DFT results

formula; space group; theory; mean S–neighbor distance (3 nearest neighbors) [Å]; mean Se–neighbor distance (3 nearest neighbors) [Å]
Sn2PtSe4S2; C2/m, monoclinic; HSE06+D3; 2.458; 2.646